DFT results

SnS3 in P1 / r2SCAN+rVV10 / formation energy -0.4 eV/atom
Sr₂RhO₅ in Pna2₁, No. 33 / HSE06 hybrid DFT / calculated band gap 1.6 eV
YSbSe in P4/nmm / r2SCAN meta-GGA / formation energy -1.5 eV/atom
Pt₃S₂ in Immm, No. 71 / r2SCAN+rVV10 / net magnetic moment 0.0 μB/atom